Simulation summary

compound; system; functional; remark; stable charge across the gap of amorphous InGaZnO4 [e]
C-for-O substitution with extra F near the interface of a-SiO2 capping a-InGaZnO4 (model 2); 1.9 Å into the a-InGaZnO4 from interface 1; HISS; "one site in one model; shallow levels aren't counted; includes a wider rearrangement of the stack; its depth differs with its charge"; 5